First-principles data

1. gas-phase EI fragmentation CH$_{2}$=NH + e⁻ → [H]⁺ + H$_{2}$CN + 2e⁻, parent molecule: methanimine: ωB97M-V//ωB97X-D3(BJ) thermochemical threshold energy at 0 K 17.15 eV
2. CH$_{2}$CHCHCHO adsorbate on Ru(0001): rev-vdW-DF2 shortest bond from adsorbate C to surface Ru 2.17 Å, shortest bond from adsorbate O to surface Ru 2.06 Å, longest C-C bond length within the adsorbate 1.45 Å, C-O bond length within the adsorbate 1.31 Å
3. InGaZnO$_{4}$ in the amorphous phase, O atom (bonded to 1 In, 1 Ga and 1 Zn; 3.38 Å from the defect) at interstitial H (charge -1; as a hydroxyl; nearest metals Ga at 2.5 Å, Ga at 2.5 Å, Zn at 2.6 Å, Zn at 3.0 Å and In at 3.3 Å): HSE06 on r2SCAN geometries (remark: such values missed their lab check; a learned potential made the glass; it may ionize in a larger cell; metals trap two of the electrons, and in HSE06 such forms are almost never as stable as charge +1; includes a lasting rearrangement of the glass) quadrupole coupling C_Q of ¹⁷O 5.41 MHz
4. zincblende boron phosphide, sodium interstitial (Na$_{i}$), net charge +1 e: DFT-r2SCAN on-site force constant of Na (in any direction) 20.8 eV/Å²